Computed values

Ga5AlPAs2Sb3 (space group Cm); LDA; calculated band gap: 0.00 eV
silver(I) disulfate (space group P-1), Se_O center (site 4 of 7), 3.57% Se; PBEsol; lattice constant a: 6.948 Å; lattice constant b: 7.008 Å; lattice constant c: 7.252 Å; mean distance from the doped site to its nearest neighbour: 2.192 Å; change in volume per atom: 5.531 %
AlGa3In3Sb7 (space group Cm), Cd_In center (site 2 of 3), 1 in 9; BEEF-vdW; calculated gap between filled and empty levels: 0.000 eV
ThNiAl (space group P-62m), (10-10) surface, 12.0 Å film; HISS+SOC (remark: doubtful: it includes the strain energy of another functional's geometry); surface energy: 1.66 J/m2
TaSn3S8 (space group C2/m); optPBE-vdW; density of states within about 0.4 eV of the Fermi level: 0.207 states/eV per atom
Co3Mo(1 0 0) surface (space group Pmmn), 8.0 Å film; r2SCAN+rVV10 (remark: doubtful); density of states within about 0.2 eV of the Fermi level: 0.854 states/eV per atom; spin polarisation near the Fermi level: -15.93 %; largest spin moment on one atom: 1.526 μB
Zr8Si (space group I4/mmm); r2SCAN; volume: 21.7 Å³/atom
ordered InP0.5Sb0.5 (space group P-1), Te_P center (6-fold site), 1 in 9; SevenNet-l3i5 (machine-learned potential); substitution energy: -0.66 eV
MgNi4Ag4 (space group I4/mmm); SevenNet-l3i5 (machine-learned potential); volume: 15.0 Å³/atom
Al3Ga4Ag (space group P-1), neutral V_Al center (12-fold site), 32-atom cell; MS1; density of states within about 0.4 eV of the Fermi level: 0.381 states/eV per atom
ZrVSe4 (space group P21); HSE06; density of states within about 0.4 eV of the Fermi level: 0.146 states/eV per atom; spin polarisation near the Fermi level: 62.02 %; largest spin moment on one atom: 1.681 μB
β-chromium heminitride (space group P-31m), As_N center (site 1 of 2), 11.1% As; M11-L; density of states within about 0.4 eV of the Fermi level: 0.827 states/eV per atom
Al2NiTa(1 1 0) surface (space group P4/mmm), 10.0 Å film; r2SCAN+rVV10; density of states within about 0.2 eV of the Fermi level: 0.443 states/eV per atom
WCo2SiGe (space group Cmcm); r2SCAN; volume: 12.7 Å³/atom
PtIr3 (space group P4/mmm), Pd_Pt center, 1 in 8; r2SCAN+rVV10; substitution energy: 0.11 eV
GaAlPSb (space group Cm); r2SCAN; mean electron effective mass: 0.23 m_e
Ca2LaBiO6 (space group R-3), S substituting for O, 4.17% S; HSE06; lattice constant a: 6.045 Å; lattice constant c: 14.82 Å; mean distance from the doped site to its 4 nearest neighbours: 2.708 Å; change in volume per atom: 2.002 %
AgCo3 (space group P-6m2); WC; density of states within about 0.2 eV of the Fermi level: 0.976 states/eV per atom; mean Fermi velocity: 2.844 10⁵ m/s; spin polarisation near the Fermi level: -64.58 %; largest spin moment on one atom: 1.623 μB
GaRuZrSc(1 1 0) surface (space group P4mm), 9.2 Å film; r2SCAN; mean distance to the nearest neighbour: 2.748 Å; distance between the film's outermost nuclei: 7.278 Å; shortest distance between two atoms: 2.579 Å
ZnAuZr2(1 1 0) surface (space group P4/mmm), 4.4 Å film; PBEsol; density of states within about 0.2 eV of the Fermi level: 1.950 states/eV per atom
TaHf2VC4 (space group R-3m), neutral Vac_V center, 32-atom cell; r2SCAN; density of states within about 0.4 eV of the Fermi level: 0.281 states/eV per atom
Ti2MoGe6 (space group C222), (001) surface, 13.4 Å film; HSE12; density of states within about 0.2 eV of the Fermi level: 0.471 states/eV per atom
ordered In0.5Ga1.5Al2N3P (space group Cm); PET-OMAD-S (machine-learned potential); longitudinal speed of sound in a polycrystal: 7.323 km/s; transverse speed of sound in a polycrystal: 4.035 km/s; elastic Debye temperature: 562.7 K
Zr6RuBi2 (space group P31m), Ti substituting for Zr (13-fold site), 1 in 18; HSE06; density of states within about 0.4 eV of the Fermi level: 0.569 states/eV per atom